Simulation summary

Task: estimate the r2SCAN result for the Si_Y-O_i complex in cubic Y2O3 (space group Ia-3) (charge state -1, at the Y site coordinated by 6 O at 2.25–2.33 Å) (remark: such values missed their lab check, which had only other elements).
Answer: Y 3d E_B(defective) − E_B(pristine) in the initial-state picture for an atom 3.0 Å from the defect centre -0.03 eV, yttrium 3d initial-state core-level shift (CLS) in binding energy with respect to the pristine crystal, for the one atom with the lower value among 2 inequivalent types 3.1 Å from the center of the defect -0.03 eV, initial-state chemical shift of the yttrium 3d binding energy, referenced to the perfect lattice, for the atom with the higher value of 2 distinct kinds lying 3.1 Å from the centre of the defect 0.13 eV, Y 3d E_B(defective) − E_B(pristine) in the initial-state picture for an atom 3.7 Å from the defect centre -0.17 eV, Y 3d E_B(defective) − E_B(pristine) in the initial-state picture for an atom 3.8 Å from the defect centre -0.05 eV and Y 3d E_B(defective) − E_B(pristine) in the initial-state picture for an atom 4.5 Å from the defect centre -0.62 eV